Computed values

When NiSb(PO₄)₂ (No. 11) is calculated with r²SCAN+U, the unsigned quadrupole coupling constant (QCC) of Sb is 61.3 MHz and the highest ν_NQR(Sb) is 18.4 MHz. We ran r²SCAN on CaTi₂Rh₂ (No. 139) and found that its unsigned quadrupole coupling constant (QCC) of Ti is 20.4 MHz, its highest ν_NQR(Ti) is 4.36 MHz, its Vzz at the Rh nucleus is -12.3 ×10²¹ V/m² and its EFG asymmetry parameter η at the Rh site is 0.00. We ran r²SCAN on MgPd₁₄Ga (No. 123) and found that its unsigned quadrupole coupling constant (QCC) of Ga is 4.18 MHz and its highest ν_NQR(Ga) is 2.09 MHz. We ran r²SCAN on HfZrPd₄Zn₂ (No. 123) and found that its unsigned quadrupole coupling constant (QCC) of Zr is 0.236 MHz, its highest ν_NQR(Zr) is 0.071 MHz, its Vzz at the Pd nucleus is 0.15 ×10²¹ V/m², its EFG asymmetry parameter η at the Pd site is 0.77, its unsigned quadrupole coupling constant (QCC) of Pd is 2.32 MHz and its highest ν_NQR(Pd) is 0.636 MHz. We ran r²SCAN on GdCuS₂ (No. 14) and found that its unsigned quadrupole coupling constant (QCC) of Cu is 7.58 MHz and its highest ν_NQR(Cu) is 3.92 MHz. When Li2EuSiS4 (I-42m) is calculated with r²SCAN, the unsigned quadrupole coupling constant (QCC) of Eu is 60.6 MHz, the highest ν_NQR(Eu) is 18.2 MHz, the Vzz at the Si nucleus is 0.36 ×10²¹ V/m², the EFG asymmetry parameter η at the Si site is 0.00, the Vzz at the S nucleus is 10.3 ×10²¹ V/m² and the EFG asymmetry parameter η at the S site is 0.20. When TiTaNi₁₄ (No. 123) is calculated with r²SCAN, the unsigned quadrupole coupling constant (QCC) of Ta is 92.8 MHz and the highest ν_NQR(Ta) is 19.6 MHz. When RbKPuCl6 (Cc) is calculated with r²SCAN+U, the unsigned quadrupole coupling constant (QCC) of K is 0.954 MHz and the highest ν_NQR(K) is 0.533 MHz. We ran r²SCAN on MoMnP (P-62m) and found that its unsigned quadrupole coupling constant (QCC) of Mn is 20.1 MHz and its highest ν_NQR(Mn) is 5.89 MHz. When Na2HfWO6 (R-3) is calculated with r²SCAN, the unsigned quadrupole coupling constant (QCC) of O is 1.08 MHz and the highest ν_NQR(O) is 0.317 MHz. We ran r²SCAN on Co₂N (No. 60) and found that its unsigned quadrupole coupling constant (QCC) of N is 0.288 MHz and its highest ν_NQR(N) is 0.251 MHz. We ran r²SCAN on SrPdGe₂ (No. 63) and found that its unsigned quadrupole coupling constant (QCC) of Pd is 56.7 MHz and its highest ν_NQR(Pd) is 15.7 MHz. When LiInSiF₆ (No. 149) is calculated with r²SCAN, the unsigned quadrupole coupling constant (QCC) of In is 66.0 MHz, the highest ν_NQR(In) is 11.0 MHz, the Vzz at the Si nucleus is 0.096 ×10²¹ V/m², the EFG asymmetry parameter η at the Si site is 0.00, the Vzz at the F nucleus is 11.5 ×10²¹ V/m² and the EFG asymmetry parameter η at the F site is 0.19. When K₂CaMgP₂ (No. 72) is calculated with r²SCAN+rVV10, the unsigned quadrupole coupling constant (QCC) of Ca is 2.81 MHz, the highest ν_NQR(Ca) is 0.591 MHz, the Vzz at the Mg nucleus is 0.68 ×10²¹ V/m², the EFG asymmetry parameter η at the Mg site is 0.17, the unsigned quadrupole coupling constant (QCC) of Mg is 3.29 MHz and the highest ν_NQR(Mg) is 0.981 MHz. When Y4MnOSe6 (P63mc) is calculated with r²SCAN, the unsigned quadrupole coupling constant (QCC) of O is 0.475 MHz and the highest ν_NQR(O) is 0.142 MHz. When Cs₂VAt₅ (No. 42) is calculated with r²SCAN+rVV10, the unsigned quadrupole coupling constant (QCC) of V is 12.1 MHz and the highest ν_NQR(V) is 2.49 MHz.